Calculated properties

4H-SiC, complex formed by a Sc-for-Si substitution and an As-for-Si substitution, 4H polytype, charge +1, spin 1/2, on the hexagonal site of Si and the quasi-cubic site of Si, about Cs symmetry, nucleus: As with 4 C at 1.88 to 1.94 Å, part of the defect, 5.11 Å from the atom with the most spin; PBEsol on HSE06 geometries (remark: the isotropic part lacks core polarization; in a test radical the isotropic part was over 25% off the all-electron value); isotropic ⁷⁵As hyperfine coupling a -0.65 MHz; axial ⁷⁵As hyperfine coupling b (A∥ = a + 2b) 0.22 MHz
wurtzite GaN (P63mc), Ge on Ga's site next to interstitial F, charge 0, Cs symmetry, local vibrational mode: the 2nd highest of 8 found about its light atoms; PBEsol at r2SCAN's lattice (remark: further local modes may be missing); harmonic wavenumber 775 cm-1
amorphous phase of In-Ga-Zn-O with 1:3:6 cation stoichiometry, O atom (bonded to 1 Ga and 2 Zn; 2.86 Å from the defect) at an O vacancy (charge +2; the missing O was bonded to 1 Ga and 3 Zn; nearest metals Zn at 2.3 Å, Zn at 2.5 Å, Zn at 2.6 Å, Ga at 2.8 Å and Zn at 3.2 Å); HSE06 on r2SCAN geometries (remark: such values missed their lab check; a learned potential made the glass; includes a lasting rearrangement of the glass); quadrupole coupling C_Q of ¹⁷O 4.86 MHz
diamond cubic Si (Fd-3m), As on Si's site next to interstitial N, net spin 1 μB at charge +1 and 0 μB at charge 0; DD-r2SCAN + one-dimensional multiphonon theory with HSE06 coupling (remark: one charge is never the lowest (negative U); such values missed their lab check badly, and real capture can be far faster); direct multiphonon capture cross-section at 300 K (hole capture at charge 0) 2.6e-15 cm²
amorphous Al₂SiO₅ network, reaction Al-O + H2 → Al-H + H-O of one molecule with one Al-O bond, lowest of all such bonds tested; r2SCAN on r2SCAN+rVV10 geometries (remark: barely checked against measurements; a learned potential made the glass; probably about 0.2 eV too low, to judge by coupled cluster on molecules; the search is unsure in glasses with a metal); transition-state energy (relative to the free gas and the empty glass) 0.74 eV
InAlP2 (P-4m2), Cu on In's site, in the growth that favours it most, with chemical potentials relative to the elements of -0.08 eV for Cu and -0.54 eV for In; r2SCAN with HSE06 band edges (remark: the defect may not keep this charge in a larger cell; not checked against measurements); formation energy with Fermi level at valence band top (charge +1) 1.87 eV
amorphous In-Ga-O with In:Ga = 2:1, In atom (bonded to 6 O at 2.10 to 2.34 Å), quenched, defect-free, sample ID 6; LAK on r2SCAN geometries (remark: such values missed their lab check, which had only other elements; a learned potential made the glass); quadrupole coupling C_Q of ¹¹⁵In 104 MHz
C (Fd-3m), complex formed by the C self-interstitial and a substitutional As impurity, charge +2, spin 1/2, about Cs symmetry, nucleus: As with 4 C at 1.78 to 1.82 Å, part of the defect, 2.35 Å from the atom with the most spin; r2SCAN on HSE06 geometries (remark: the isotropic part lacks core polarization; in a test radical the isotropic part was over 25% off the all-electron value); isotropic ⁷⁵As hyperfine coupling a -40.7 MHz; axial ⁷⁵As hyperfine coupling b (A∥ = a + 2b) -5.43 MHz
SiH3(NMe2) adsorbed on fluorinated bixbyite In2O3(111), with 10.1 F per nm², coverage 0.56 × 10¹⁴ cm⁻², molecular state; r2SCAN+rVV10 (remark: not checked against measurements; one of several forms of this termination); adsorption energy (negative if bound) -1.31 eV
aqueous reaction of water with the HfO₂ model cluster Hf(OH)₃-OHf(OH)₃ that breaks the Hf–O bond, no added explicit water, 1 mol L⁻¹ etchant, hydrolytic cleavage path; ωB97M-V/SMD//B3LYP-D4 (remark: this method missed its lab check; includes the metal's uptake of water; the metal may hold too few waters; forms with a further bridge, which can be much lower, were left out); electronic energy of the reactant complex relative to the separated reactants -56.5 kJ/mol; electronic energy of the transition state relative to the separated reactants (Hf-O breaks) 1.8 kJ/mol; electronic energy of the product complex relative to the separated reactants -3.9 kJ/mol
polar orthorhombic (Pca21) HfO₂ with Ca on 6.25% of the cation sites and compensating vacancies on 3.12% of the O sites, film constrained in plane to the (001) net of the polar phase, biaxially strained by +2%, own lowest-energy orientation, alloy modeled by one Hf₃₀Ca₂O₆₂ SQS; r2SCAN+rVV10; volume per cation site 34.04 Å³; mean in-plane stress (positive if tensile) 4.9 GPa
Zn2SnO4 (P4122) with Cl on 3.12% of the O sites (1.5×10²¹ cm⁻³), periodic array of neutral dopants, site beside 3 Zn and 1 Sn, at the undoped r2SCAN lattice, site symmetry 1, no spin-orbit coupling; HSE06 on r2SCAN geometries (remark: not checked against measurements); band velocity relative to the undoped band's (corrected for the array's band folding, at the Fermi surface) 1.01; spectral weight kept by the unfolded band (at the Fermi surface) 96 %; share of the band on Cl (at the Fermi surface) 2.0 %; share of the band on the replaced atom before doping (at the Fermi surface) 1.6 %
hydroxylated monoclinic HfO2(001), with 7.6 bridging OH per nm², band of the bend of OH bonded to two Hf (mixed with the antisymmetric Hf-O stretch of O bonded to three Hf; the 3rd highest in wavenumber of 4 such; 2 modes per cell) at the reacting site after the step O-H* + O-HfCl3* → (O)2HfCl2* + HCl (earlier: HfCl4 binds at O-H and loses Cl as HCl; one surface proton had also moved), 1.1 nm² cell; DFT-PBEsol (remark: such values missed their lab check in r2SCAN+rVV10; the product may have lower forms); harmonic wavenumber (intensity-weighted mean) 696 cm-1
hydroxylated α-Al₂O₃(0001) (15.3 bridging OH/nm²), Cl atom (in CH3AlClO3; bonded to Al; accepting 2 H bonds from O) of the adsorbed product of the step O-AlMeCl* + O3 → O-AlCl(CH2-OOOH)* (earlier: AlMe2Cl monomer binds at O-H and loses Me as CH4), surface coverage 0.73 nm⁻²; r2SCAN on r2SCAN+rVV10 geometries (remark: the product may have lower forms); Bader charge of Cl (ground state) -0.81 e; Bader charge of Cl (with the core hole, counting its charge) -0.01 e; adsorbate's gain of Bader electrons with the core hole (which overstates the charge transfer) 0.14
amorphous InGaZnO4, one N2 molecule, at one cell's bottleneck, centred 1.25 Å from the nearest atom of the undisturbed glass, closest contact N to O 2.21 Å; r2SCAN+rVV10 (remark: not checked against measurements; a learned potential made the glass; bonds of the glass change; what the saddle joins is unconfirmed; the barrier is only a lower bound for its path; a lower path may be missing); barrier to permeation (highest point of the easiest path through the glass, relative to the free gas) 3.92 eV; barrier to diffusion (highest point of the easiest path through the glass, relative to the lowest site) 3.54 eV; zero-point correction to the barrier to permeation 0.05 eV
SiO₂/Si(001) stack (structure 3), Si atom (bonded to 1 H at 1.49 Å and 3 Si at 2.31 to 2.33 Å; bonded to the added H; 2.1 Å into the Si from the interface) at a Si vacancy with added H (charge 0; spin moment 1 μB; 3.0 Å into the Si from the interface) in a stack; PBEsol ΔSCF on HSE06 geometries (remark: atoms' shifts narrowly missed their lab check; one small model of the interface; the mean of any spin-split line; atoms move off their sites; the frozen core made Si's shifts 12% too large in test molecules); core-level Si 2p binding-energy shift (relative to the same atom without the defect) -0.06 eV
amorphous Ga-Zn-O with Ga:Zn = 2:1, Ga atom (bonded to 4 O; 3.85 Å from the defect) at an O vacancy (charge 0; the missing O was bonded to 3 Ga; nearest metals Ga at 1.3 Å, Ga at 1.8 Å, Ga at 2.9 Å, Zn at 3.4 Å and Ga at 3.5 Å); DFT-r2SCAN (remark: such values missed their lab check; a learned potential made the glass; includes a lasting rearrangement of the glass); quadrupole coupling C_Q of ⁷¹Ga 21.2 MHz; field-gradient asymmetry η 0.70
(111)-oriented germanium in which every top surface atom carries one H atom, etch step (*Ge)GeH2F + HF(g) → *GeH + GeH2F2(g) (HF breaking the last Ge-Ge back bond), in-plane cell area of 1.25 nm²; HSE06-D3(BJ)//r2SCAN+rVV10 (remark: r2SCAN+rVV10 missed its lab check on barriers); activation barrier (from the adsorbed state) 1.93 eV; transition-state energy (relative to the separated reactants) 1.55 eV; reverse barrier (from the adsorbed products) 1.56 eV
ordered Mg₀.₁₂₅Zn₀.₈₇₅Se (F-43m), Ge-for-Mg substitution, chemically ordered alloy; DD-RSH-CAM; emission width at 300 K (hole capture at charge +1) 0.43 eV
unsupported (101) nanosheet comprising 6 cationic layers of t-Hf₀.₅Zr₀.₅O₂ (P42/nmc), hkl for a, b, c = 3.6, 3.6, 5.2 Å, Hf and Zr on alternating planes, no adsorbates, 2 Nd_Hf and 1 V_O in each 45 Å² surface cell, dopants in the first subsurface cation layer; r2SCAN+rVV10 (remark: this method missed its lab check; the doped film is only metastable; includes the doped film's leaving its phase with the dopants in the middle); segregation energy from the film's middle (negative if favorable) -0.123 eV per Nd
RuSi (Pm-3m), dissolved Cd, rich limits set by the pure elements or spontaneous vacancies, ignoring other compounds; optB86b-vdW on r2SCAN geometries (remark: not checked against measurements; this route is in doubt); equilibrium activation energy of diffusion as an interstitial, from its most stable site (Ru-rich) 8.85 eV; equilibrium activation energy of diffusion as an interstitial, from its most stable site (Si-rich) 8.25 eV
inward nitrogen diffusion at TiSi₂(111) (C54 phase, Si-terminated), axes a < b < c, the most weakly bound atom of an adsorbed layer of 4.4 N atoms/nm² (3 per cell), with the others left on the surface, from its most stable site up to 2.15 Å deep to that 2.15 to 4.3 Å deep; RPBE on rescaled rev-vdW-DF2 geometries (remark: not checked against measurements; the clean surface is partly reconstructed; a lower route may have been missed; not the effective barrier, as the route passes a lower minimum that would trap the atom); energy of the saddle point relative to the starting site (without zero-point energy) 1.33 eV
gaseous MnCp(CO)2(PF3), name: dicarbonyl(cyclopentadienyl)(trifluorophosphine)manganese; r2SCAN-D4//ωB97X-D3(BJ) (remark: not checked against measurements; the double hybrid and the other functionals disagree); vertical ionization energy 8.13 eV; adiabatic ionization energy 7.81 eV; adiabatic electron affinity 0.53 eV; anion vertical detachment energy 0.98 eV
MoCp2Cl2 adsorbed on Mo(110) precovered with 9.1 CO per nm², A = 1.75 nm²; r2SCAN+rVV10//rev-vdW-DF2 (remark: the same calculation in rev-vdW-DF2 missed its lab check on clean surfaces; an adsorbed state may be short-lived); adsorption energy (negative if bound) -2.40 eV
MoN (molybdenum nitride) (Pnma), solute Nb atoms, chemical potentials bounded by the elemental phases or spontaneous vacancy formation, competing compounds not considered; PBEsol on r2SCAN geometries (remark: the same calculation in r2SCAN missed its lab check; the perfect host can distort, which makes this less sure; this route is in doubt); equilibrium activation energy of diffusion by Mo vacancies, from its most stable site (Mo-rich) 4.18 eV; equilibrium activation energy of diffusion by Mo vacancies, from its most stable site (N-rich) 3.11 eV
monoclinic Ga₂O₃, Ir-for-Ga substitution, charge +1, spin 1/2, on the Ga site with 6 O at a mean 2.00 Å, about Cs symmetry, nucleus: Ga with 4 O at 1.82 to 1.88 Å, 3.37 Å from the atom with the most spin, mean of 2 alike; r2SCAN on HSE06 geometries (remark: the isotropic part lacks core polarization; in a test radical the isotropic part was over 25% off the all-electron value); isotropic ⁶⁹Ga hyperfine coupling a -19.7 MHz; axial ⁶⁹Ga hyperfine coupling b (A∥ = a + 2b) -0.52 MHz
Q³ α-cristobalite SiO₂(101) surface (4.9 SiOH nm⁻²), band of the skeletal bend at CH bonded to two C and Mg (the lower in wavenumber of 2 such; 2 modes per cell) at the reacting site after the step O-SiMe3* + MgCp2 → O-Mg(C5H5)* + Si(C5H5)Me3 (earlier: SiMe3(NMe2) binds at O-H and loses NMe2 as HNMe2), simulation cell of 1.6 nm²; rev-vdW-DF2 (remark: such values missed their lab check in r2SCAN+rVV10; the product may have lower forms); harmonic wavenumber (intensity-weighted mean) 623 cm-1
Os (P6₃/mmc), substitutional Sb impurity; PBEsol on r2SCAN geometries (remark: not checked against measurements); solution energy (against bulk Sb) 2.30 eV
BN (F-43m), Si on B's site next to a vacancy of B, charge -1, spin 1/2, about Cs symmetry, nucleus: N with 4 B at 1.56 to 1.59 Å, 2.43 Å from the atom with the most spin; r2SCAN on HSE06 geometries (remark: in a test radical the isotropic part was over 25% off the all-electron value); isotropic ¹⁴N hyperfine coupling a 9.38 MHz; axial ¹⁴N hyperfine coupling b (A∥ = a + 2b) 2.79 MHz
HfZrO4 (Pc), Ta on Hf's site next to a vacancy of O, polar orthorhombic phase, Hf and Zr in alternate (001) planes, charge 0, spin 1/2, on the O site with 2 Hf and 2 Zr at a mean 2.19 Å, about C1 symmetry, nucleus: Ta with 6 O at 2.03 to 2.18 Å, part of the defect and with the most spin; PBEsol on HSE06 geometries (remark: transition-metal guests' couplings missed their lab check; much of the isotropic part may be the PAW potential's error; the PAW potential made test molecules' isotropic parts too large; the orbital term is left out, and may be large; the isotropic part lacks core polarization); isotropic ¹⁸¹Ta hyperfine coupling a -137 MHz
amorphous phase of In-Ga-Zn-O with 1:4:1 cation stoichiometry, O atom (bonded to 2 In and 2 Ga; 3.06 Å from the defect) at an O vacancy holding one H (charge +1; as H on metal; the missing O was bonded to 2 Ga and 1 Zn; nearest metals Ga at 1.9 Å, Ga at 1.9 Å, Zn at 2.3 Å, Zn at 3.6 Å and Zn at 3.7 Å); LAK on r2SCAN geometries (remark: such values missed their lab check; a learned potential made the glass); quadrupole coupling C_Q of ¹⁷O 4.69 MHz
Ni(PF3)4 adsorbed on Ni/Si-terminated NiSi(111) precovered with 1.9 PF3 per nm², 1.54 nm² cell; rev-vdW-DF2; longest Ni-P bond length within the adsorbate 2.10 Å; F-P bond length within the adsorbate 1.58 Å